Compound & Symmetry & System & Functional & Remark & Result \\
\hline
Sn3Si5 & P3m1 & P substituting for Si (site 5 of 5), 5% P & LDA & doubtful & density of states within about 0.4 eV of the Fermi level 0.185 states/eV per atom \\
CaI2 & Pnnm & neutral point defect H_{i}, 24-atom cell, Ca-rich growth conditions & LDA & doubtful: it includes the strain energy of another functional's geometry & formation energy 1.89 eV \\